Calculated properties

TiSi3O8 (space group R-3m, no. 166), R3m order with 12% unlike pairs by PBEsol+U (remark: doubtful: it includes the strain energy of another functional's geometry) => energy relative to the R3m order with 50% unlike pairs 14.86 meV/atom